Computed values

| crystal | case | method | remark | length of the Br–Sb bond [Å] | height along the surface normal, measured from the adsorbate-free slab's topmost heavy atom [Å] |
|---|---|---|---|---|---|
| α-cristobalite SiO2(101) with 4.9 single silanols per nm² | Br atom (in Br2Sb; bonded to Sb; one of 2 alike) of the adsorbed product of the step O-H* + SbBr3 → O-SbBr2* + HBr, coverage 0.61 per nm² | r2SCAN+rVV10 | the product may have lower forms | 2.52 | 2.2 |